DFT results

Compound; Symmetry; System; Functional; Remark; Result
a-InZnO (In:Zn = 1:1); -; "O atom (bonded to 2 In and 1 Zn; to 2 In and 2 Zn without the defect; 3.51 Å from the defect) at an O vacancy holding one H (charge +1; as H on metal; the missing O was bonded to 1 In and 3 Zn; nearest metals In at 1.8 Å, Zn at 2.1 Å, Zn at 2.3 Å, Zn at 3.1 Å and Zn at 3.3 Å)"; HSE06 on r2SCAN geometries; "such values missed their lab check; a learned potential made the glass; includes a lasting rearrangement of the glass"; ¹⁷O QCC (C_Q) 5.53 MHz
perovskite BaZrO3 with 1 Al for Zr and 1 Nb for Zr in 8 formula units; -; lowest arrangement found, stress-free, space group Pm-3m; r2SCAN+rVV10; not checked against measurements; "⟨Nb–X⟩ bond length 2.004 Å; minimum bond length around Nb 2.004 Å; ECN of Nb 6; maximum displacement of niobium atoms from their ideal sites 0.00 Å; maximum displacement of oxygen atoms from their ideal sites 0.07 Å"
monoclinic ZrO2; -; O vacancy adjacent to Mg replacing Zr (V(O)–Mg(Zr)), charge state -2, at the O site coordinated by 4 Zr at 2.15–2.27 Å; DFT (r2SCAN); such values missed their lab check; "initial-state O 1s core-level shift ΔEB with respect to the perfect crystal for the atom at 2.1 Å from the defect centre -0.69 eV; initial-state O 1s core-level shift ΔEB with respect to the perfect crystal for the atom at 2.2 Å from the defect centre -0.74 eV; initial-state O 1s core-level shift ΔEB with respect to the perfect crystal for the atom at 2.3 Å from the defect centre -0.81 eV; initial-state O 1s core-level shift ΔEB with respect to the perfect crystal for the atom at 2.4 Å from the defect centre -0.74 eV; initial-state O 1s core-level shift ΔEB with respect to the perfect crystal for the atom at 3.0 Å from the defect centre -0.28 eV; initial-state O 1s ΔBE referenced to the defect-free host (1 atom, distance to defect center 3.1 Å, algebraic minimum over 2 nonequivalent sites at that distance) -0.76 eV"
m-HfO2; -; H interstitial defect adjacent to La replacing Hf (H(i)–La(Hf)), net charge -2 e; DFT (r2SCAN); "such values missed their lab check, which had only other elements; the frozen core may make Hf's shifts 10 to 20% too large"; "initial-state Hf 4f core-level shift ΔEB with respect to the perfect crystal for the atom at 2.7 Å from the defect centre -0.55 eV; initial-state Hf 4f core-level shift ΔEB with respect to the perfect crystal for the atom at 3.0 Å from the defect centre -0.41 eV"
gas-phase ion-pair formation e⁻ + BMe2Ph → BMe2⁺ + Ph⁻ + e⁻; -; -; r2SCAN-D4//ωB97X-D3(BJ); not checked against measurements; minimum energy thermochemically required for the reaction at 0 K 9.85 eV
the reaction Ru(chd)(CO)3* → Ru(cyclo[CH2CHCHCHCHCH])(CO)3* + H* on Al-terminated RuAl(100) precovered with 4.3 C2H5 per nm²; -; 1.61 nm² cell, chd: 1,3-cyclohexadiene; optB88-vdW//rev-vdW-DF2; "the same calculation in rev-vdW-DF2 missed its lab check on clean surfaces' barriers; the barrier may be too high, as the path starts above the reactants' lowest state; no saddle was found on the path"; "forward barrier on the proposed reaction coordinate, measured from the adsorbed reactant 2.06 eV; energy of the highest point on the proposed path relative to the gas-phase reactant 1.15 eV"
reactant complex of the gas-phase abstraction Ru(C2H5)Cp(CO)2 + Br → Ru(CH3CH)Cp(CO)2 + HBr; -; spin-1/2 state; r2SCAN-D4//ωB97X-D3(BJ); not checked against measurements; relative enthalpy ΔH at 298 K (isolated reactants taken as zero) -78.0 kJ mol⁻¹
hydroxylated α-Al2O3(0001), with 15.3 bridging OH per nm²; -; "reaction O-H* + (O)2TaCl3* → (O)3TaCl2* + HCl (later ligand exchange; following O-H* + TaCl5 → O-TaCl4* + HCl and then O-H* + O-TaCl4* → (O)2TaCl3* + HCl; the grafted Ta is bonded to two O and one OH of the surface), lateral cell size 1.37 nm²"; HSE06-D3(BJ)//r2SCAN+rVV10; -; "theoretical thin-slab band gap including surface states before the reaction 4.89 eV; highest occupied level of the slab relative to the vacuum level before the reaction -7.72 eV; energy of the slab's lowest unoccupied state relative to the vacuum level before reaction -2.83 eV; theoretical HOMO–LUMO gap of the thin slab after reaction (including surface states, any gaseous by-product removed) 5.26 eV; position of the slab's highest filled level on the vacuum scale following the reaction and release of any volatile product -7.68 eV; slab LUMO energy relative to vacuum after the reaction step (any gaseous product removed) -2.42 eV"
α-GeSe; Pnma, no. 62; Au replacing Ge (Au(Ge)), each chemical potential set to the energy per atom of the pure element; hybrid DFT (HSE06); not checked against measurements; "E_form (EF at midgap) 0.68 eV; thermodynamically stable charge state at EF = E_VBM + Eg/2 -1 e; formation energy at the VBM for charge state 0 1.23 eV; formation energy at the VBM for charge state -1 1.36 eV; formation energy at the VBM for charge state -3 3.89 eV"
cubic InP; F-43m, no. 216; Sn replacing In adjacent to O replacing P (Sn(In)–O(P)), charge 0, C3v symmetry, local vibrational mode: the highest of 2, 2-fold degenerate; RPBE at r2SCAN's lattice; -; harmonic frequency calculated in the 64-atom host supercell with one k-point 401 1/cm
the reaction NiCp2* → Ni(cyclo[CCHCHCHCH])(Cp)* + H* on Ni/Si-terminated NiSi(111) precovered with 2.6 N(CH3)2 per nm²; -; 1.54 nm² cell; rev-vdW-DF2; "this method missed its lab check on clean surfaces' barriers; any barrier to entering the layer is left out"; transition-state level on the energy profile, with the gas-phase reactant as zero -0.38 eV
gas-phase protolysis Rh(MeCp)(chd) + CH3CH2OH → Rh(CH3CH2O)(chd) + MeCpH; -; MeCpH: 1-methylcyclopentadiene, chd: 1,3-cyclohexadiene; ωB97M-V//ωB97X-D3(BJ); "this method missed its lab check on activation energies; the saddle lies below the separated products"; ΔH‡ (298 K, singlet path, vs. separated reactants) 130.7 kJ mol⁻¹